HSE06 gives the (001) surface of Mg2GaAl2 in P2/m (6.9 Å film) (remark: doubtful) a workfunction of 4.16 eV.

HSE06 predicts that the (11-20) surface of YZr3C2S2 in P3m1 (6.9 Å film) has a workfunction of 3.00 eV.

r2SCAN gives the (110) surface of Ir3PtGa4 in P4/mmm (4.1 Å film) a workfunction of 5.00 eV.

HSE03+SOC predicts that the Zr2MoAu(1 1 0) surface in P4/mmm, tetragonal (slab thickness = 7.2 Å) has a workfunction of 4.11 eV.

PBEsol gives the MgAuZn2(1 0 0) surface in I4/mmm, tetragonal (slab thickness = 4.0 Å) (remark: doubtful) a workfunction of 3.78 eV.

PBEsol predicts that the CoCuSn6(10-10) surface in R-3, rhombohedral (slab thickness = 8.8 Å) has a workfunction of 4.19 eV.

PBEsol predicts that the VO2(1 0 0) surface in I4/m, tetragonal (slab thickness = 15.0 Å) has a workfunction of 5.58 eV. As measured, VO2 (P21/c) has a work function of 4.81 eV.

PBEsol gives the CaMg4La5(1 1 0) surface in P4/mmm, tetragonal (slab thickness = 5.6 Å) a workfunction of 3.31 eV.